Computed values

[rev-vdW-DF2] surface reaction Mo(CH₃)F₄* + H* ⟶ MoF₄* + CH₄* on the Mo(110) slab (remark: this method missed its lab check; only an estimate, as no saddle converged): activation barrier from the separately adsorbed reactants = 1.18 eV
[rev-vdW-DF2] reaction Pt(acac)2* + H* → Pt(acac)* + Hacac* on Si-terminated PtSi(011) (axes b < a < c), Hacac: acetylacetone (enol), acac: acetylacetonate (remark: this method missed its lab check; a much lower path may exist; DFT didn't follow the whole path): activation barrier from the separately adsorbed reactants = 1.23 eV
[optB88-vdW//rev-vdW-DF2] the reaction CCHCH(O)CHCC* + O* → CCHCH(O)CCC* + OH* on Ru(10-11) (remark: the same calculation in rev-vdW-DF2 missed its lab check; the barrier may be too low, as DFT didn't follow the whole path): activation barrier from the separately adsorbed reactants = 1.77 eV
[RPBE//rev-vdW-DF2] the reaction CH3C* + O* → CH2C* + OH* on Cu(111): activation barrier from the separately adsorbed reactants = 0.93 eV
[rev-vdW-DF2] the reaction TaF2* + H* → TaF* + HF* on Si-terminated TaSi2(10-12) (remark: this method missed its lab check; the saddle is only one stage's, and another may be higher; DFT didn't follow the whole path): activation barrier from the separately adsorbed reactants = 1.51 eV
[rev-vdW-DF2] surface reaction H₂O* + I* ⟶ HI* + OH* on the Rh(111) slab (remark: this method missed its lab check; the top lies below the separated reactants or products): activation barrier from the separately adsorbed reactants = 1.96 eV
[RPBE//rev-vdW-DF2] Ni(111) surface reaction Cp + O → cyclo[CCHCHCHCH] + OH (all species adsorbed): activation barrier from the separately adsorbed reactants = 1.59 eV
[optB88-vdW//rev-vdW-DF2] surface reaction CHC(O)O* + O* ⟶ CC(O)O* + OH* on the Ir(211) slab (remark: the same calculation in rev-vdW-DF2 missed its lab check): activation barrier from the separately adsorbed reactants = 1.77 eV
[RPBE//rev-vdW-DF2] surface reaction NH₃(ads) + F(ads) → NH₂(ads) + HF(ads) on Mo/N-terminated β-Mo₂N(001) (remark: the program warned about an electronic state; a lower minimum lies just before the saddle): activation barrier from the separately adsorbed reactants = 1.39 eV
[optB88-vdW//rev-vdW-DF2] the reaction Al(C2H5)3Br* + TiBr3* → Al(C2H5)2Br* + Ti(C2H5)Br3* on Al-terminated Al3Ti(110) (remark: the same calculation in rev-vdW-DF2 missed its lab check; the program warned about an electronic state; the barrier may be too low, as DFT didn't follow the whole path; a reactant or product has no intact minimum): activation barrier from the separately adsorbed reactants = 0.38 eV
[r²SCAN+rVV10//rev-vdW-DF2] surface step Al(CH₃)₃* + CuCl* → Al(CH₃)₃Cl* + Cu* on the aluminum-terminated (001) face of θ-CuAl₂ (remark: the same calculation in rev-vdW-DF2 missed its lab check): activation barrier from the separately adsorbed reactants = 0.40 eV
[r²SCAN+rVV10//rev-vdW-DF2] the reaction MoO2Cl2* + SiCl3* → MoO2Cl* + SiCl4* on Si-terminated hexagonal MoSi2(10-11) (remark: the same calculation in rev-vdW-DF2 missed its lab check; the surface itself rearranges; close to its periodic image, so may depend on the cell's size; only an estimate, as no saddle converged; further bonds break past the saddle): activation barrier from the separately adsorbed reactants = 0.99 eV